Task: estimate the DFT-PBEsol result for rhombohedral ordered IrBiSe0.75S0.25 in R3, rhombohedral.
Answer: electron effective mass m* 0.31 mₑ

Task: estimate the hybrid DFT (HSE06) result for trigonal In2Au3Mg in P-3m1, trigonal.
Answer: density of states within about 0.2 eV of the Fermi energy 0.264 states/eV per atom

Task: estimate the DFT-PBEsol result for trigonal V5Nb in P-3m1, trigonal (remark: doubtful).
Answer: Drude ħω_p (ab-plane component) 5.809 eV

Task: estimate the DD-r²SCANH result for orthorhombic ordered Mg0.75Zn0.25O in Cmmm, orthorhombic (at 4 GPa).
Answer: calculated min. direct gap 7.106 eV

Task: estimate the DFT-PBEsol result for trigonal Zn2PtHf3 in P-3m1, trigonal.
Answer: density of states within about 0.2 eV of the Fermi energy 0.859 states/eV per atom, arithmetic mean of the Voigt and Reuss shear moduli 25.93 GPa, aggregate Young's modulus Y (VRH) 73.44 GPa, C11 200.0 GPa, C12 134.5 GPa and C13 107.1 GPa

Task: estimate the PET-OMat-S (machine-learned potential) result for hexagonal NiBaO3 in P63mc, hexagonal (-1.5% uniaxial strain along [11-20]).
Answer: E(ε) − E(0) 1.343 meV per atom and σ (uniaxial, tension positive) -2.140 GPa

Q: What does DFT-PBEsol give for rhombohedral SnPb3O6 in R-3, rhombohedral (+2% uniaxial strain along [11-20])?
A: The εs is 50.3.

Q: What does PBEsol+D3 give for cubic AgCa2As in Fm-3m, cubic?
A: The E_form is -0.83 eV/atom.